First-principles data

[r2SCAN+U+rVV10] monoclinic RbCoInCl6 in C2: total magnetic moment per atom = 0.3 μB per atom